DFT results

tetragonal GeIn$_{2}$MgN$_{4}$ (space group I$\bar{4}$2m, #121), temperature: 300, grain: 20 / Boltzmann equation in PET-MAD, on a structure that the potential relaxed and DFT didn't / average lattice thermal conductivity at room temperature for a grain size of 20 nm (BTE, machine-learning potential) 7.47 W/(m K)
rhombohedral AlMgNO (space group R3m, #160), temperature: 300, grain: 20 / Boltzmann equation in PET-MAD, on a structure that the potential relaxed and DFT didn't / average lattice thermal conductivity at room temperature for a grain size of 20 nm (BTE, machine-learning potential) 25.78 W/(m K)
NaBe6Al4SbO15 (space group R3m), temperature: 300, grain: 20 / Boltzmann equation in PET-MAD, on a structure that the potential relaxed and DFT didn't / average lattice thermal conductivity at room temperature for a grain size of 20 nm (BTE, machine-learning potential) 4.36 W/(m K)
tetragonal Be$_{2}$GeS$_{4}$ (space group P$\bar{4}$2m, #111), temperature: 300, grain: 20 / Boltzmann equation in PET-MAD, on a structure that the potential relaxed and DFT didn't / average lattice thermal conductivity at room temperature for a grain size of 20 nm (BTE, machine-learning potential) 6.21 W/(m K)